DFT results

We ran r²SCAN on a (001) slab of Mg₃Si₄O₁₀(O₂) (space group Cc) and found that its surface formation energy is 0.0 J m⁻².
We ran r²SCAN on Ag₂HgSiSe₃S (space group P1) and found that its ρ_calc is 6.01 g/cm³, its formation energy with respect to competing phases is 24 meV per atom and its atomization energy per atom is 3.03 eV per atom.
When defect chalcopyrite CdAl2Te4 (space group I-4) is calculated with NEVPT2, the ligand-field excitation energy to the ⁴T_1(F) state of cobalt(II) is 0.7 eV and the Co²⁺ ⁴A_2 → ⁴T_1(P) transition energy is 2.29 eV.
We ran r²SCAN on Hf₄BN₃ (space group Cmcm) and found that its formation energy per atom is -1.6 eV per atom.
We ran r²SCAN on Hf(CN₂)₂ (space group Pbcn) and found that its cell volume per atom is 16 Å^3/atom.
We ran r²SCAN+U on Ni(ClO₄)₂ (space group R3̄) and found that its interlayer slip barrier per unit area is 1.29 meV/Å² and its sliding energy barrier (higher value if there are two interlayer gaps) is 1.29 meV/Å².
When LaPt₄B(101̄3) surface (space group P6/mmm) is calculated with r²SCAN, the surface formation energy is 1.6 J m⁻².
When Ca₇MgF₁₆ (space group Fm3̄m) is calculated with PBE0, the formation energy per atom is -4.0 eV per atom.
When Cu₁₆In₇VO₃₂ (space group C2) is calculated with r²SCAN+U, the largest atom-resolved magnetic moment is 0.88 μB, the saturation magnetization is 0.00 T and the E(lowest non-FM order) − E(FM) is -6 meV per magnetic atom.
We ran r²SCAN on Ta₂Cr₃Si(213̄0) surface (space group P6₃/mmc) (no spin) and found that its work function is 4.1 eV.
We ran r²SCAN on Ru2SeS3 (space group P21) and found that its rigidity modulus is 122 GPa and its modulus of elasticity is 296 GPa.
We ran r²SCANh on Ti₈O₁₃ (space group R3̄) and found that its formation energy per atom is -3.2 eV per atom.
We ran r²SCAN+rVV10 on Na2SnSe3 (space group Cc) and found that its cell volume per atom is 30 Å^3/atom.
When ScTi3N4 (space group R-3m) is calculated with r²SCAN, the mean surface energy of the equilibrium morphology is 1.47 J m⁻², the proportion of the equilibrium particle surface occupied by the dominant facet type is 100 %, the equilibrium crystal shape (ECS) flatness is 1, the elongation ratio of the Wulff shape is 1, the equilibrium morphology sphericity is 0.81 and the energy of formation for a particle 5 nanometres in size is -1.866 eV per atom.
We ran r²SCAN on MnFeCoNi (space group F-43m) and found that its mean energy for a set of vacant lattice sites is 1.36 eV.
When a neutral Tl vacancy in Tl3NdS3 (space group P21/m) (Tl-rich) is calculated with r²SCAN+rVV10, the E_form is 1.6 eV.
When Ca₃NbV₁₂O₃₂ (space group C2/m) is calculated with r²SCAN+U, the ρ_calc is 3.53 g/cm³, the formation energy with respect to competing phases is 42 meV per atom and the N(EF) is 0.11 per eV per atom.
When PuPd₈(110) surface (space group I4/mmm) is calculated with r²SCAN, the work function is 4.8 eV.
We ran r²SCAN, against HSE06's band edges on a P dopant on a S site in 15R-ZnS and found that its acceptor transition level relative to the valence band maximum is 1.07 eV and its distance of the deepest charge transition level from the closer band edge is 1.07 eV.
We ran HSE06 on magnetoplumbite-type SrGa₁₂O₁₉ and found that its theoretical minimum direct energy gap is 3.99 eV.
We ran r²SCAN on BiScO₃ (space group C2/c) and found that its ρ_calc is 7.29 g/cm³, its formation energy with respect to competing phases is 25 meV per atom and its atomization energy per atom is 5.49 eV per atom.
When ZnMnTeO₆ (space group P3̄1c) is calculated with r²SCAN, the rigidity modulus is 67 GPa and the modulus of elasticity is 175 GPa.
When Sc₁₆Ge₁₅VO₅₆ (space group R3̄m) is calculated with r²SCAN (remark: the magnetic order is undecided), the largest atom-resolved magnetic moment is 0.78 μB and the saturation magnetization is 0.01 T.
We ran PBEsol on BaAl₃Si (space group I4mm) and found that its bulk elastic modulus is 60 GPa.
We ran r²SCAN on Ta₂Pt₃S₈ (space group Pbam) and found that its formation energy per atom is -0.9 eV per atom.
We ran r²SCAN+rVV10 on a neutral Ag vacancy in AgHg₂InS₄ (space group I4̄2m) and found that its change in net spin moment caused by a single vacancy is 0.00 μB.
We ran GLLB-SC on Pb2BrCl3 (space group C2/m) and found that its theoretical difference between the direct and fundamental band gaps (GLLB-SC) is 0.12 eV.
We ran r²SCAN on ScZrN2 (space group P4/mmm) and found that its elongation ratio of the Wulff shape is 1.04, its equilibrium crystal shape (ECS) flatness is 1, its proportion of the equilibrium particle surface occupied by the dominant facet type is 68 %, its mean surface energy of the equilibrium morphology is 1.516 J m⁻², its energy of formation for a particle 5 nanometres in size is -1.941 eV per atom and its equilibrium morphology sphericity is 0.81.
We ran PBEsol, at the ground state's structure on BaSrSiS₄ (space group P2₁/c) and found that its estimated energy separation from the Ce³⁺ 5d state to the conduction band minimum is 1.04 eV.
We ran a hydrogen-like model (on r²SCAN's band mass) on an I interstitial in CuHg₂AlSe₄ (space group I4̄) (remark: a hydrogen-like estimate) and found that its depth of the donor charge transition level from the CBM is 0.00 eV and its distance of the deepest charge transition level from the closer band edge is 0.00 eV.
We ran r²SCANh on In8Al23BP32 (space group P-42m) and found that its cell volume per atom is 21 Å^3/atom.
When PbMg₇Sb₈F₄₀(110) surface (space group P1) is calculated with r²SCAN, the surface formation energy is 0.4 J m⁻².